| Crystal | Space group | Case | experiment | Functional | Remark | Result |
|---|---|---|---|---|---|---|
| Mg4SSeTe2 | I4/mmm, No. 139 | - | - | PET-OMAD-S (machine-learned potential) | - | enthalpy of formation -1.05 eV/atom |
| BePtO3 | Cmcm, No. 63 | P = 4 GPa | - | PET-OMat-S (machine-learned potential) | - | volume 11.6 Å^3/atom |
| PbAs2S4 | Pnma, No. 62 | P = 4 GPa | - | DFT (PBE) | - | average electron effective mass 0.26 mₑ |
| In2GaNAs2 | P3m1, No. 156 | P = 3 GPa | - | DFT (PBE) | - | cell length a 3.935 angstrom; cell length c 9.981 angstrom; mass per unit volume 5.748 g/cc; average nearest-neighbor distance 2.366 angstrom; shortest center-to-vertex distance in the Ga coordination polyhedron 2.313 angstrom; longest Ga–neighbour distance in the first coordination sphere 2.457 angstrom |
| Mo3ReS8 | Imm2, No. 44 | +2% biaxial strain parallel to (010), zero out-of-plane strain | - | r2SCAN+D3(BJ) | - | average nearest-neighbor distance 2.399 angstrom; shortest center-to-vertex distance in the Mo coordination polyhedron 2.398 angstrom; longest Mo–neighbour distance in the first coordination sphere 2.448 angstrom |
| LuYOsCu | F-43m | - | - | PET-MAD-S 1.6 (machine-learned potential) | without LO-TO splitting | maximum zone-center phonon frequency (no LO-TO splitting) 176 1/cm |
| epsilon-FeSi | P213 | +0.8% uniaxial strain along [001] | unstrained FeSi (cubic, P213): density = 6.1 g/cm³ (298 K) | DFT (PBE) | - | mass per unit volume 6.311 g/cc; average nearest-neighbor distance 2.279 angstrom; shortest center-to-vertex distance in the Fe coordination polyhedron 2.279 angstrom; longest Fe–neighbour distance in the first coordination sphere 2.738 angstrom; average lateral strain -0.206 % |
| GaAl2P2As | Imm2, No. 44 | - | - | DFT (PBEsol) | - | enthalpy of formation -0.47 eV/atom |
| In2CO | Fd-3m, No. 227 | - | - | DFT-LDA | doubtful: it includes the strain energy of another functional's geometry | ΔE relative to the R-3m configuration 14.56 meV/atom |
| Cd3SSeTe | Cm, No. 8 | - | - | Stillinger-Weber (force field) | - | B0 50 GPa |
| chalcopyrite MgSiN2 | - | - | MgSiN2 (Pna21): density = 3140 kg/m³ (ceramic, 300 K) | DFT (PBE) | - | cell length a 4.623 angstrom; cell length c 8.078 angstrom; mass per unit volume 3.093 g/cc; average nearest-neighbor distance 1.849 angstrom; shortest center-to-vertex distance in the N coordination polyhedron 1.763 angstrom; longest N–neighbour distance in the first coordination sphere 1.763 angstrom |
| Ba2ZrPbO6 | P4/mmm, No. 123 | - | - | MACE-MPA-0 (machine-learned potential) | - | volume 15.9 Å^3/atom |
| HfSSe | P3m1, No. 156 | - | - | GW (G0W0@PBE) | - | calculated direct band gap 2.382 eV |
| Cd3ZnSe4 | P-43m, No. 215 | - | - | HSEsol | - | calculated energy band gap 1.61 eV |
| CoNiCu2 | Pmm2, No. 25 | uniaxial strain ε = -1% along [100] | - | DFT (PBE) | doubtful | average lateral strain 0.327 % |
| YNi2B2C | I4/mmm, No. 139 | - | - | r2SCAN meta-GGA | - | volume 10.7 Å^3/atom |
| RuCoNiSi6 | Imm2, No. 44 | - | - | PET-OMat-S (machine-learned potential) | - | shear modulus (VRH average) 43.59 GPa; polycrystalline Young's modulus (Hill) 120.1 GPa |
| WSSe | P-6m2, No. 187 | (0001) plane strained biaxially by +3% | - | GFN1-xTB (tight binding) | - | strain energy Es 20.86 meV/atom; mean in-plane stress (negative in compression) 5.933 GPa |
| AgLiCl2 | R-3m, No. 166 | under uniaxial strain of +1% in the [0001] direction, other dimensions fixed | - | DFT (PBEsol) | - | average nearest-neighbor distance 2.620 angstrom; shortest center-to-vertex distance in the Ag coordination polyhedron 2.728 angstrom; longest Ag–neighbour distance in the first coordination sphere 2.728 angstrom |
| HfSiO4 | I-4m2, No. 119 | (001) plane strained biaxially by +1.5% | - | RPBE | - | strain energy Es 4.339 meV/atom; mean in-plane stress (negative in compression) 3.834 GPa |
| TaNbSe5 | Cm, No. 8 | uniaxial strain ε = -1.5% along [001] | - | HSE06@PBE | - | calculated direct band gap 1.301 eV |
| Cr4MoCAs4 | P3m1 | - | - | DFT (PBEsol) | - | electronic density of states near the Fermi level (within about 0.2 eV) 0.709 states/eV per atom |
| TaWCo6 | Fm-3m, No. 225 | - | - | r2SCAN meta-GGA | - | volume 11.5 Å^3/atom |
| CsCu2Br3 | Cmcm, No. 63 | - | - | DFT (PBEsol) | - | enthalpy of formation -0.91 eV/atom |